GdRu2Ge2 in I4/mmm was studied in PBEsol, where its energy of formation equals -0.66 eV per atom.
Within LAK, TaTi5C4Si2 in P-3m1 (remark: doubtful: it includes the strain energy of another functional's geometry) is found to have an energy of formation of -0.80 eV per atom.
Within PET-OMAD-S (machine-learned potential), Pb4Te2SeS in Cm is found to have an energy of formation of -0.27 eV per atom.
Within MACE-MPA-0 (machine-learned potential), NbNO5 in P4/nmm is found to have an energy of formation of -1.16 eV per atom.
Sc2BiAlO6 in R3 was studied in r2SCAN, where its energy of formation equals -3.02 eV per atom.
Within rSCAN, MgZn4CdTe6 in C2 (remark: doubtful: it includes the strain energy of another functional's geometry) is found to have an energy of formation of -0.63 eV per atom.
Hf2Ti5N7 in C2/m (C2/m order with 48% unlike pairs) was studied in PBE, where its energy of formation equals -1.80 eV per atom.
Within PBE, Cd4TeSeS2 in Cm (remark: doubtful: it includes the strain energy of another functional's geometry) is found to have an energy of formation of -0.57 eV per atom.